Simulation summary

LDA run on orthorhombic MnZn₂PN₄ (Fmm2, no. 42), indium on the zinc site, 1-in-8 replacement (remark: doubtful) finished: net spin moment of the cell = 0.001 μB, largest spin moment on one atom = 3.785 μB
r2SCAN run on Ta2GaC MAX phase (P63/mmc), Mn substituting for Ta, 1 in 16 finished: substitution energy = 1.12 eV
HSE06 run on monoclinic Nb₂Mg₂O₇(110) slab (C2/m, no. 12), film thickness 5.2 Å finished: electron affinity = 2.97 eV
r2SCAN run on hexagonal Ru₃Cr(112̄0) slab (P6̄m2, no. 187), film thickness 8.0 Å finished: surface energy = 3.10 J/m²
LDA run on tetragonal NbRb₂O₃F (I4mm, no. 107) (remark: doubtful) finished: electron effective mass = 0.40 electron masses
HSE06 run on CdRb₂F₂Cl₂, (100) surface slab, thickness ≈ 9 Å, indices referred to the ordered cell, Zn substituted for the outermost Cd finished: computed band gap = 5.35 eV
r2SCAN run on tetragonal Mg₄SrGe₃ (P4/mmm, no. 123), barium on the strontium site, 1-in-4 replacement finished: density of states within about 0.4 eV of the Fermi level = 0.133 states/eV per atom
HSE03 run on cubic CoMn₂Sb(110) slab (F4̄3m, no. 216), film thickness 4.2 Å finished: magnetic moment = 2.47 μB per atom